amorphous gallium-germanium-antimony-tellurium (17 at.% Ga, 6 at.% Ge, 27 at.% Sb and 50 at.% Te) by r2SCAN+rVV10 (remark: a learned potential made the glass) -> ion-clamped dielectric constant 16.8, ε_static 33.6
amorphous Ti-Ta-Zr-O (cation ratio Ti:Ta:Zr = 50:26:24) by r2SCAN+rVV10 (remark: a learned potential made the glass) -> ion-clamped dielectric constant 5.03, ε_static 24.0
amorphous Si27.2Al11.7O39.8N21.4 by r2SCAN+rVV10 (remark: a learned potential made the glass) -> ion-clamped dielectric constant 3.01, ε_static 6.67
amorphous In-Sn-Ge-Zr-O (cation ratio In:Sn:Ge:Zr = 42:27:18:13) by r2SCAN+rVV10 (remark: a learned potential made the glass) -> ion-clamped dielectric constant 4.13, ε_static 16.3
amorphous Hf23.6La9.5Zr5O42.7N19.2 by r2SCAN+rVV10 (remark: a learned potential made the glass) -> ion-clamped dielectric constant 5.25, ε_static 24.8
amorphous Si0.457N0.543:H (30 at.% H, density 2.261 g/cm³) by r2SCAN+rVV10 (remark: a learned potential made the glass) -> ion-clamped dielectric constant 3.59, ε_static 6.32
amorphous Si-Al-B-O (cation ratio Si:Al:B = 50:29:21) by r2SCAN+rVV10 (remark: a learned potential made the glass) -> ion-clamped dielectric constant 2.25, ε_static 4.46
amorphous B55Ca45 oxide by r2SCAN+rVV10 (remark: a learned potential made the glass) -> ion-clamped dielectric constant 2.71, ε_static 8.42
amorphous In-Si-O (cation ratio In:Si = 71:29) by r2SCAN+rVV10 (remark: a learned potential made the glass) -> ion-clamped dielectric constant 3.65, ε_static 12.2
amorphous Ta-Nb-Si-O (cation ratio Ta:Nb:Si = 64:27:9) by r2SCAN+rVV10 (remark: a learned potential made the glass) -> ion-clamped dielectric constant 4.22, ε_static 21.3
amorphous IGO (In:Ga = 79:21) by r2SCAN+rVV10 (remark: a learned potential made the glass) -> ion-clamped dielectric constant 4.37, ε_static 18.7
amorphous Hf-Al-Si-Ti-O (cation ratio Hf:Al:Si:Ti = 55:25:13:7) by r2SCAN+rVV10 (remark: a learned potential made the glass) -> ion-clamped dielectric constant 3.77, ε_static 15.1